First-principles data

Calculations on RbLiBeF4 (P63) with r2SCAN yield a ⟨q_Bader⟩(Rb) of 0.92 e, a ⟨q_Bader⟩(Li) of 0.91 e, a ⟨q_Bader⟩(Be) of 1.78 e and a ⟨q_Bader⟩(F) of -0.90 e. With r2SCAN+rVV10, we obtain for Zr3Te4 (#176) a ⟨q_Bader⟩(Zr) of 1.49 e and a ⟨q_Bader⟩(Te) of -1.12 e. Calculations on Ta4FeGe (P4/mcc) with r2SCAN yield a ⟨q_Bader⟩(Ta) of 0.64 e, a ⟨q_Bader⟩(Fe) of -1.30 e and a ⟨q_Bader⟩(Ge) of -1.25 e. With r2SCAN, we obtain for Y3Ga4Al7 (#12) a ⟨q_Bader⟩(Y) of 1.50 e, a ⟨q_Bader⟩(Ga) of -2.10 e and a ⟨q_Bader⟩(Al) of 0.55 e. Calculations on Sr3Zn2Ga9 (Immm) with r2SCAN yield a ⟨q_Bader⟩(Sr) of 1.31 e, a ⟨q_Bader⟩(Zn) of -0.13 e and a ⟨q_Bader⟩(Ga) of -0.41 e. With r2SCAN, we obtain for Y2ScHfAs4 (P2/m) a ⟨q_Bader⟩(Y) of 1.77 e, a ⟨q_Bader⟩(Sc) of 1.67 e, a ⟨q_Bader⟩(Hf) of 1.84 e and a ⟨q_Bader⟩(As) of -1.76 e. Calculations on CuAuSeS3 (#11) with r2SCAN yield a ⟨q_Bader⟩(Cu) of 0.54 e, a ⟨q_Bader⟩(Au) of 0.27 e, a ⟨q_Bader⟩(Se) of -0.28 e and a ⟨q_Bader⟩(S) of -0.18 e. With r2SCAN+rVV10, we obtain for SnS (#38) a ⟨q_Bader⟩(Sn) of 0.98 e and a ⟨q_Bader⟩(S) of -0.98 e. Calculations on Na4Ce3MnSe8 (#166) with r2SCAN+rVV10 yield a ⟨q_Bader⟩(Na) of 0.86 e, a ⟨q_Bader⟩(Ce) of 1.84 e, a ⟨q_Bader⟩(Mn) of 1.22 e and a ⟨q_Bader⟩(Se) of -1.27 e. Calculations on D019 Ni3Sn with r2SCAN yield a ⟨q_Bader⟩(Ni) of -0.18 e and a ⟨q_Bader⟩(Sn) of 0.54 e. With r2SCAN, we obtain for Li3AlSb2 (#72) a ⟨q_Bader⟩(Li) of 0.88 e, a ⟨q_Bader⟩(Al) of 1.63 e and a ⟨q_Bader⟩(Sb) of -2.13 e. Calculations on DySCl (#14) with r2SCAN yield a ⟨q_Bader⟩(Dy) of 2.03 e, a ⟨q_Bader⟩(S) of -1.27 e and a ⟨q_Bader⟩(Cl) of -0.76 e.